Computed values

According to HISS, Mg at the Fe position (Mg_Fe) in cesium iron oxide (Cs4Fe2O5) [C2/c] (1/8 substitution) (remark: not the ground state; doubtful) has a theoretical largest energy gap near the Fermi level of 2.164 eV.

According to HSE06, rubidium potassium iron oxide (Rb4K2Fe2O5) [Cm] has a theoretical largest energy gap near the Fermi level of 2.727 eV, a theoretical occupied-unoccupied gap of 2.727 eV and a maximum site-projected spin moment of 3.353 μ_B.

According to r²SCAN, a neutral native Tl interstitial (Tl_i) in cesium thallium titanium chloride (Cs2TlTiCl6) [R-3] (cell size N_atoms = 30) (remark: doubtful) has a theoretical largest energy gap near the Fermi level of 2.054 eV and a theoretical occupied-unoccupied gap of 0.024 eV.

According to PBEsol, O at the N position (O_N) (site 5 of 7) in scandium indium gallium nitride (Sc4InGa2N7) [I4mm] (14.3% O doping) has a theoretical largest energy gap near the Fermi level of 0.582 eV and a theoretical occupied-unoccupied gap of 0.000 eV.

At the HSE06 level, S at the Se position (S_Se) in Bi2O2Se [I4/mmm] (1/5 substitution) shows a theoretical largest energy gap near the Fermi level of 1.242 eV and a theoretical occupied-unoccupied gap of 1.242 eV.

According to SCAN+rVV10, a neutral vacant Sb site (Va_Sb) (site 1 of 3) in ScSb3Se6 [Cm] (cell size N_atoms = 30) (remark: doubtful: the moment doesn't fit the electron count, so bands are partly filled on this k-mesh) has a theoretical largest energy gap near the Fermi level of 0.639 eV and a theoretical occupied-unoccupied gap of 0.000 eV.

According to HSE06, Al at the Zn position (Al_Zn) in ZnIn3AsTe4 [P1] (1/4 substitution) (remark: doubtful: the k-mesh, or the interpolation on it, may be too coarse) has a theoretical largest energy gap near the Fermi level of 1.307 eV.

According to DSH, BaSbAsO6 [P312] has a theoretical largest energy gap near the Fermi level of 6.750 eV and a theoretical occupied-unoccupied gap of 6.750 eV.

According to HSE06, Cl at the S position (Cl_S) in stannite Cu2ZnGeS4 [I-42m] (12.5% Cl doping) has a theoretical largest energy gap near the Fermi level of 0.529 eV and a theoretical occupied-unoccupied gap of 0.000 eV. In the lab, undoped Cu2ZnGeS4 (stannite, I-42m) shows a band gap of 2.25 eV (300 K, direct).

According to HSE06, lisiguangite (CuPtBiS3) has a theoretical largest energy gap near the Fermi level of 1.431 eV and a theoretical occupied-unoccupied gap of 1.431 eV.

At the r2SCAN+D3(BJ) level, Sr4Sn2PO7 [Cm] (near configuration) shows a theoretical largest energy gap near the Fermi level of 0.740 eV and a theoretical occupied-unoccupied gap of 0.740 eV.

According to HSE06, Al at the Zn position (Al_Zn) (site 5 of 6) in magnesium zinc telluride (MgZn6Te7) [R3m] (1/18 substitution) has a theoretical largest energy gap near the Fermi level of 1.901 eV and a theoretical occupied-unoccupied gap of 0.000 eV.

At the DD-PBE0 level, ScSb3S6 [P21/m] shows a theoretical largest energy gap near the Fermi level of 1.255 eV and a theoretical occupied-unoccupied gap of 1.255 eV.

At the HSE06 level, Sn substituting for Al in delafossite CuAlO2 [R-3m] (1 in 13) shows a theoretical largest energy gap near the Fermi level of 2.827 eV and a theoretical occupied-unoccupied gap of 0.000 eV.

According to evGW0@r2SCAN, a neutral vacant O site (Va_O) (3-fold site) in aluminum oxide (Al2O3) [Cm] (cell size N_atoms = 30) has a theoretical largest energy gap near the Fermi level of 6.808 eV and a theoretical occupied-unoccupied gap of 6.808 eV. Measurements on undoped Al2O3 (phase not stated) find a band gap of 8.7 eV (approximate value).

According to HSE06, Bi at the Sn position (Bi_Sn) in a sheet of hafnium tin sulfide (HfSn2S6) (1/8 substitution) has a theoretical largest energy gap near the Fermi level of 0.828 eV and a maximum site-projected spin moment of 0.099 μ_B.

At the PBEsol level, In at the Al position (In_Al) in aluminum selenide (Al2Se3) [I4_1md] (1/16 substitution) shows a theoretical largest energy gap near the Fermi level of 2.184 eV and a theoretical occupied-unoccupied gap of 2.184 eV. Experiment gives undoped Al2Se3 (defect wurtzite, P63mc) a band gap of 3.1 eV (300 K).

At the HSE06 level, Zr2TiGeO8 [C2/m] shows a theoretical largest energy gap near the Fermi level of 3.166 eV and a theoretical occupied-unoccupied gap of 3.166 eV.

According to HSE06, a neutral vacant K site (Va_K) in potassium lithium lead oxide (K2Li2PbO4) [C2/m] (cell size N_atoms = 27) has a theoretical largest energy gap near the Fermi level of 1.822 eV, a theoretical occupied-unoccupied gap of 1.066 eV, a net spin magnetization integrated over the cell of 1 μ_B and a maximum site-projected spin moment of 0.662 μ_B.

According to HSE06, F substituting for S (next to 4 Zn) in CdZn4S2Se3 [Imm2] (1 in 6) has a theoretical largest energy gap near the Fermi level of 0.969 eV, a theoretical occupied-unoccupied gap of 0.372 eV, a net spin magnetization integrated over the cell of 1 μ_B and a maximum site-projected spin moment of 0.103 μ_B.

According to r2SCAN+SOC, a neutral vacant As site (Va_As) (site 1 of 5) in GaAl6P2As5 [Imm2] (cell size N_atoms = 28) has a theoretical largest energy gap near the Fermi level of 0.798 eV and a theoretical occupied-unoccupied gap of 0.000 eV.

At the r2SCAN+rVV10 level, a 2D form of cobalt chloride (CoCl3) shows a theoretical largest energy gap near the Fermi level of 1.839 eV and a theoretical occupied-unoccupied gap of 1.839 eV.

At the PBEsol+D3(BJ) level, N substituting for P in MgGeP2 [I-42d] (1 in 16) shows a theoretical largest energy gap near the Fermi level of 1.143 eV and a theoretical occupied-unoccupied gap of 1.143 eV. In experiments on undoped MgGeP2 (sphalerite, F-43m), the band gap is 2.0 eV.

At the DD-RSH-CAM level, Hg at the Cd position (Hg_Cd) (site 4 of 7) in Cd7S6Se [P1] (1/14 substitution) shows a theoretical largest energy gap near the Fermi level of 2.343 eV and a theoretical occupied-unoccupied gap of 2.343 eV.

According to HSE06, a neutral native F interstitial (F_i) in actinium gallium fluoride (AcGaF6) [R-3m] (cell size N_atoms = 24) has a theoretical largest energy gap near the Fermi level of 5.819 eV, a theoretical occupied-unoccupied gap of 2.276 eV, a net spin magnetization integrated over the cell of 1 μ_B and a maximum site-projected spin moment of 0.572 μ_B.

At the r2SCANh level, Ra2LuSbO6 [Fm-3m] shows a theoretical largest energy gap near the Fermi level of 4.949 eV and a theoretical occupied-unoccupied gap of 4.949 eV.

According to r²SCAN, As at the Te position (As_Te) (site 3 of 3) in Mg4Zn4S5Te3 [P3m1] (1/9 substitution) has a theoretical largest energy gap near the Fermi level of 0.498 eV and a theoretical occupied-unoccupied gap of 0.000 eV.

According to HSE06, a neutral vacant Ti site (Va_Ti) in lanthanum titanium oxide (La2Ti2O7) [C2/m] (cell size N_atoms = 33) has a theoretical largest energy gap near the Fermi level of 3.642 eV and a theoretical occupied-unoccupied gap of 3.642 eV. As measured, undoped La2Ti2O7 (P21) has an optical gap of 4.0 eV.

At the HSE06 level, Ga6Al15SiP20 [Cm] shows a theoretical largest energy gap near the Fermi level of 1.766 eV and a theoretical occupied-unoccupied gap of 0.000 eV.

According to HISS, Ba3ZnN2O [P4/mmm] has a theoretical largest energy gap near the Fermi level of 1.607 eV and a theoretical occupied-unoccupied gap of 1.607 eV.

At the r²SCAN level, W at the Ta position (W_Ta) in tantalum oxide (Ta2O5) [Pbam] (25% W doping) shows a theoretical largest energy gap near the Fermi level of 2.919 eV and a theoretical occupied-unoccupied gap of 0.000 eV. Experimentally, undoped Ta2O5 (phase not stated) has a band gap of 3.85 eV (crystalline).

According to r2SCAN+rVV10, Te at the Br position (Te_Br) (2-fold site) in indium cadmium bromide (InCdBr3) [Pnma] (1/24 substitution) has a theoretical largest energy gap near the Fermi level of 1.338 eV and a theoretical occupied-unoccupied gap of 0.849 eV.